DFT results

orthorhombic Ni2InSn (Cmcm, #63)
functional: HSE06 hybrid DFT
remark: doubtful: it includes the strain energy of another functional's geometry
formation energy: -0.2 eV per atom

tetragonal Sc6ZnGeN8 (P-42m, #111)
functional: r2SCAN+D3(BJ)
formation energy: -1.4 eV per atom

hexagonal Zr3ZnGa3Ge2 (P-62m, #189)
functional: OFR2
remark: doubtful: it includes the strain energy of another functional's geometry
formation energy: -0.5 eV per atom

tetragonal CdZnSe2 (I-42d, #122)
functional: HSE06 hybrid DFT
formation energy: -0.8 eV per atom

CaF2 (P42/mnm)
functional: DFT (PBEsol)
formation energy: -3.9 eV per atom
lab value: CaF2 (fluorite, Fm-3m): formation enthalpy = -1228 kJ/mol (298.15 K)

cubic Ca4S3Se (Pm-3m, #221)
functional: r2SCAN meta-GGA
formation energy: -2.4 eV per atom

orthorhombic Ru3WO8 (Immm, #71)
functional: DFT-LDA
formation energy: -1.8 eV per atom

trigonal Ca2PbSe3 (P-3m1, #164)
functional: OFR2
formation energy: -1.6 eV per atom

tetragonal LiSbAs2 (I-42d, #122)
functional: MACE-MPA-0 (machine-learned potential)
formation energy: -0.1 eV per atom

NaBaBi (P4/nmm)
functional: r2SCAN meta-GGA
formation energy: -1.0 eV per atom

trigonal Ti2CuAl9 (P-3m1, #164)
functional: PET-OMat-S (machine-learned potential)
formation energy: -0.3 eV per atom

monoclinic Bi2STeSe (P2/m, #10)
functional: r2SCAN meta-GGA
remark: doubtful: it includes the strain energy of another functional's geometry
formation energy: -0.4 eV per atom